Within G0W0 from r2SCAN, Zr2NiGa3 (Cm) is found to have an inelastic lifetime τ of 2 eV electrons in the G0W0 approximation of 6.4 fs, an electron λ_inel (2 eV, G₀W₀) of 2.0 nm, an electron λ_inel (5 eV, G₀W₀) of 0.6 nm, a τh at 2 eV (G₀W₀) of 4.1 fs and an inelastic mean free path (IMFP) of 2 eV holes from G₀W₀ of 0.5 nm.
Within r2SCAN, from the optical spectrum, InSn2Te3 (P-3m1) is found to have an intraband plasma frequency of 3.88 eV.
Within G0W0 from r2SCAN, FeB4 (Pnnm) is found to have an inelastic lifetime τ of 2 eV electrons in the G0W0 approximation of 3.7 fs, an electron λ_inel (2 eV, G₀W₀) of 1.4 nm, an electron λ_inel (5 eV, G₀W₀) of 1.5 nm, a τh at 2 eV (G₀W₀) of 5.9 fs and an inelastic mean free path (IMFP) of 2 eV holes from G₀W₀ of 1.54 nm.
Sr3Ga4 (Immm) was studied in DFT (r2SCAN), where its density ρ equals 4.46 g/cm^3, its signed distance to the hull of all other phases (positive above) equals 13 meV per atom, its cohesion energy equals 2.92 eV/atom and its electronic density of states at the Fermi level N(EF) equals 0.59 per eV per atom.
Within DFT (r2SCAN), Sm2Mn2O7 (Fd-3m) (remark: 4f moments left out) is found to have a net magnetic moment μ of 0.55 μB/atom.
Ga2Te2S (Cc) was studied in AMSET without the carriers' screening of phonons (r2SCAN's bands fitted to HSE06's, with spin-orbit coupling), where its fraction of hole scattering due to polar phonons in the pure crystal at 600 K equals 94 %, its best-to-worst-axis S²σ ratio at 600 K from AMSET, at the hole concentration that maximises the best-axis S²σ equals 1.6, its maximum p-type power factor along the best axis at 600 K from AMSET equals 11.4 μW/(cm K²), its σ (p = 10¹⁹ cm⁻³, 600 K, AMSET) equals 21 S/cm and its hole drift mobility μ computed using AMSET at a carrier density of 10¹⁹ cm⁻³ and 600 K equals 13 cm2/V·s.
Ga2TeS2 (I41md) (gap: G0W0, wavelength: 589, thickness: 500) was studied in G0W0 from r2SCAN, where its one-shot GW gap Eg to which the spectrum is adjusted equals 3.59 eV.
2H-MoS2 was studied in Boltzmann equation in r2SCAN+rVV10, where its relative coherence contribution to the lattice thermal conductivity at 300 K (BTE, r2SCAN) equals 0.06 %, its ratio of maximum to minimum directional lattice thermal conductivity at 300 K from the Boltzmann transport equation with the r2SCAN functional equals 23.00, its lattice contribution to the thermal conductivity along the least conducting axis at 300 K, calculated by solving the BTE with the r²SCAN functional equals 4.33 W/(m K), its average relative linewidth ⟨Γ/ω⟩ at 300 K from the r2SCAN phonon Boltzmann equation equals 0.19 %, its mean κ_lat at T = 300 K obtained by solving the phonon Boltzmann equation with r2SCAN force constants equals 67.82 W/(m K) and its average lattice thermal conductivity at 300 K for a grain size of 20 nm (r2SCAN+rVV10) equals 9.82 W/(m K). Experiment gives it a thermal conductivity of 50 W/(m K) (multilayer, approximate).
Within DFT (r2SCAN), NiSi2 (Fm-3m) is found to have a mean linear thermal expansion coefficient at 300 K within the full quasi-harmonic approximation (r2SCAN) of 10.3 ppm/K and a percentage of the positive CTE contribution offset by negative-Grüneisen modes at 300 K (r2SCAN) of 0.00 %. In experiments on it, the linear thermal expansion coefficient is 12.06 10⁻⁶/K.
Within DFT (r2SCAN), TmMn6Ga2Sn4 (P6/mmm) is found to have a modulus of rigidity (G) of 55 GPa and a modulus of elasticity in tension of 131 GPa.
Within DFT (r2SCAN), beta-Mn-type Mo3Co2N is found to have a density ρ of 9.54 g/cm^3, a signed distance to the hull of all other phases (positive above) of 35 meV per atom, a cohesion energy of 5.34 eV/atom and an electronic density of states at the Fermi level N(EF) of 0.73 per eV per atom.
scheelite-type SrMoO4 (I41/a) was studied in r2SCAN+rVV10, where its modulus of rigidity (G) equals 37 GPa and its modulus of elasticity in tension equals 96 GPa. In the lab, SrMoO4 (I41/a) shows a shear modulus of 33 GPa and a Young's modulus of 87 GPa.